First-principles data

Calculations on ScCrVSe4 (scandium chromium vanadium selenide) [Cm, no. 8] with r²SCAN yield a net magnetic moment μ of 0.00 Bohr magnetons per atom.
Calculations on SnBi4Po7 [P-3m1, no. 164] with HSE (remark: without spin-orbit coupling) yield a computed VBM–CBM gap of 0.06 eV.
Calculations on the (10-10) surface of Ti2InC (titanium indium carbide) [P6_3/mmc, no. 194] with r²SCAN yield a γ_surf of 1.87 J m-2.
Calculations on MgPd4Pt intermetallic [Cmmm, no. 65] with r²SCAN yield a modulus of rigidity of 57 GPa and a modulus of elasticity in tension of 154 GPa.
With r²SCAN, we obtain for CaCu4As2 (calcium copper arsenide) [R-3m, no. 166] a crystal density of 6.65 g/cm^3, a decomposition energy (negative if stable) of 15 meV atom⁻¹, an E_coh of 3.75 eV per atom and a D(EF) of 0.19 per eV per atom.
With HSE, we obtain for In3SbS6 [P2_1/m, no. 11] a HSE06 minimum same-k energy spacing from the lowest conduction band to the next near the conduction band minimum (up to 5 eV) of 0.27 eV.
With r²SCAN, we obtain for IrVO5 (iridium vanadium oxide) [C2/c, no. 15] a volume of 13.1 A^3/atom.
Calculations on Gd2MoO6 [C2/c] with Boltzmann equation in r²SCAN+U yield a relative contribution of phonon coherences to the lattice thermal conductivity at room temperature (BTE, r2SCAN+U) of 20.00 % and a mean phonon Γ/ω at room temperature (r2SCAN+U BTE) of 2.40 %.
With GGA-PBEsol, we obtain for the (01-15) surface of ScHf2NbCo8 intermetallic [R3m, no. 160] (treated as non-magnetic) a γ_surf of 2.74 J m-2.
Calculations on MgCu2Ga3 intermetallic [Immm, no. 71] with r²SCAN yield a net magnetic moment μ of 0.00 Bohr magnetons per atom.
With r²SCAN, we obtain for the (031) surface of HoTiFe8Co3 [Imm2] a γ_surf of 2.28 J m-2.
With r²SCAN+rVV10, we obtain for La2SnSi2 (lanthanum tin silicide) [P4/mbm, no. 127] a crystal density of 5.93 g/cm^3, a decomposition energy (negative if stable) of 37 meV atom⁻¹, an E_coh of 5.09 eV per atom and a D(EF) of 0.47 per eV per atom.
Calculations on MgFe4 intermetallic [I4/m, no. 87] with r²SCAN yield a bulk modulus K of 115 GPa.
Calculations on Sr2Pd3As3 (strontium palladium arsenide) [Immm, no. 71] with r²SCAN with the coupling to phonons yield a r2SCAN electronic specific heat coefficient γ, including any spin-orbit correction of 8.66 mJ/(mol K²).
With GGA-PBEsol, we obtain for Ca4ReN4 (calcium rhenium nitride) [P-1, no. 2] a heat of formation of -0.87 eV per atom.
Calculations on the (114) surface of Hf4CuSi4 (hafnium copper silicide) [C2/m, no. 12] with r²SCAN yield a γ_surf of 1.79 J m-2.